Calculated properties

At the the Bethe-Salpeter equation (on r2SCAN's bands) level, Cu2KNbS4 in Ama2 shows a BSE-calculated electron–hole binding energy of the lowest-lying spin-singlet exciton of 0.510 eV, an energy spacing from the lowest singlet exciton (S_1) to the first nondark one of 140 meV and a ΔE_ST of 64.0 meV.